{"compound": "layered LiRhO2", "space_group": "R-3m, #166", "system": "sodium substitutional on lithium, 1/13 substitution", "method": "PET-OMat-S (machine-learned potential)", "substitutional energy [eV]": 0.63}
{"compound": "Ag17Cu3", "space_group": "P1, #1", "system": "lithium substitutional on silver (site 13 of 17), 1/34 substitution", "method": "PET-OMat-S (machine-learned potential)", "substitutional energy [eV]": -0.66}
{"compound": "MoPt2Si3", "space_group": "Pmc2_1, #26", "system": "cobalt substitutional on platinum (10-fold site), 1/8 substitution", "method": "PET-OMat-S (machine-learned potential)", "substitutional energy [eV]": 0.51}
{"compound": "TiAuAl", "space_group": "I4mm, #107", "system": "indium substitutional on aluminum, 1/9 substitution", "method": "hybrid DFT (HSE06)", "substitutional energy [eV]": 0.82}
{"compound": "B4PAs2Sb", "space_group": "R3m, #160", "system": "germanium substitutional on boron (next to 4 As), 1/16 substitution", "method": "BEEF-vdW", "substitutional energy [eV]": 2.19}
{"compound": "Hg5ZnS6", "space_group": "P3m1, #156", "system": "silver substitutional on mercury (site 2 of 5), 1/20 substitution", "method": "PET-OMat-S (machine-learned potential)", "substitutional energy [eV]": 0.42}
{"compound": "CaMo2O4", "space_group": "Imma, #74", "system": "chromium substitutional on molybdenum, 1/8 substitution", "method": "hybrid DFT (HSE06)", "substitutional energy [eV]": -1.57}
{"compound": "4H-NbSe2", "space_group": "P-6m2", "system": "Na substituting for Nb (site 1 of 3), 1 in 16", "method": "optPBE-vdW", "remark": "doubtful: the cells may differ in a second way, such as a distortion that only some of them made, so their differences needn't come from the stated change", "substitutional energy [eV]": 2.62}
{"compound": "Ga2Al", "space_group": "P4/mmm, #123", "system": "cadmium substitutional on gallium, 1/36 substitution", "method": "DFT (r2SCAN)", "substitutional energy [eV]": 0.24}
{"compound": "Mn14FeCo", "space_group": "P4/mmm, #123", "system": "chromium substitutional on manganese (site 1 of 5), 1/28 substitution", "method": "MACE-MPA-0 (machine-learned potential)", "substitutional energy [eV]": 0.38}
{"compound": "O1-NiO2", "space_group": "P-3m1", "system": "Co substituting for Ni, 1 in 18", "method": "r2SCAN+D3(BJ)", "substitutional energy [eV]": -0.41}
{"compound": "Ba3ScSn2O9", "space_group": "P-3m1, #164", "system": "titanium substitutional on tin, 1/6 substitution", "method": "DFT (r2SCAN)", "substitutional energy [eV]": -4.81}
{"compound": "Ga3P2As", "space_group": "P6_3mc, #186", "system": "cadmium substitutional on gallium (next to 1 As and 3 P), 1/24 substitution", "method": "PBEsol+D3", "remark": "doubtful: it includes the strain energy of another functional's geometry", "substitutional energy [eV]": 1.12}
{"compound": "Y2IrRh", "space_group": "Fm-3m, #225", "system": "platinum substitutional on iridium, 1/8 substitution", "method": "DFT (PBEsol)", "substitutional energy [eV]": -0.80}
{"compound": "SrTa4O11", "space_group": "P6_322, #182", "system": "sulfur substitutional on oxygen (site 2 of 3), 1/22 substitution", "method": "optB86b-vdW", "remark": "doubtful: it includes the strain energy of another functional's geometry", "substitutional energy [eV]": 4.03}
{"compound": "Sc8As4S3", "space_group": "C2/m, #12", "system": "tungsten substitutional on scandium (next to 2 As and 3 S), 1/16 substitution", "method": "DFT (PBEsol)", "substitutional energy [eV]": 4.40}